Ba2Yb(BO3)2Cl (P2_1/m, No. 11), calculated at 300 K by r2SCAN meta-GGA → cubic forces at classical thermal displacements percent of harmonic 14, four phonon percent of heat carrying phonons scattering 11, tunnelling percent of conductivity 18
full-Heusler Ba2AuSb, calculated at 300 K by r2SCAN+rVV10 → cubic forces at classical thermal displacements percent of harmonic 23, four phonon percent of heat carrying phonons scattering 18, tunnelling percent of conductivity 14
PdCrF6 (P-1, No. 2), calculated at 300 K by r2SCAN+U → cubic forces at classical thermal displacements percent of harmonic 19, four phonon percent of heat carrying phonons scattering 7, tunnelling percent of conductivity 4
Gd2GeI2 (P-3m1, No. 164), calculated at 600 K by r2SCAN+rVV10 → cubic forces at classical thermal displacements percent of harmonic 28, four phonon percent of heat carrying phonons scattering 15, tunnelling percent of conductivity 2
SrLaMgTaO6 (Pc), at 300 K by r2SCAN meta-GGA → cubic forces at classical thermal displacements percent of harmonic 14, four phonon percent of heat carrying phonons scattering 6, tunnelling percent of conductivity 14
In2GaAs3 (I-4m2, No. 119), calculated at 600 K by r2SCAN+rVV10 → cubic forces at classical thermal displacements percent of harmonic 24, four phonon percent of heat carrying phonons scattering 26, tunnelling percent of conductivity 2
MgZn7Se8 (F-43m), at 300 K by r2SCAN meta-GGA → cubic forces at classical thermal displacements percent of harmonic 21, four phonon percent of heat carrying phonons scattering 15
PbO (Pnma), at 300 K by r2SCAN+rVV10 → cubic forces at classical thermal displacements percent of harmonic 18, four phonon percent of heat carrying phonons scattering 14, tunnelling percent of conductivity 6
Au2Se (P4/nmm), at 300 K by r2SCAN+rVV10 → cubic forces at classical thermal displacements percent of harmonic 25, four phonon percent of heat carrying phonons scattering 19, tunnelling percent of conductivity 6
YBi2O4Br (P4/mmm, No. 123), calculated at 600 K by r2SCAN meta-GGA → cubic forces at classical thermal displacements percent of harmonic 21, four phonon percent of heat carrying phonons scattering 18, tunnelling percent of conductivity 10
NaTlAc2Te4 (P2/m, No. 10), calculated at 300 K by r2SCAN+rVV10 → cubic forces at classical thermal displacements percent of harmonic 22, four phonon percent of heat carrying phonons scattering 14, tunnelling percent of conductivity 10
chalcopyrite CuGaTe2 (I-42d, No. 122), calculated at 300 K by r2SCAN+rVV10 → cubic forces at classical thermal displacements percent of harmonic 21, four phonon percent of heat carrying phonons scattering 16, tunnelling percent of conductivity 1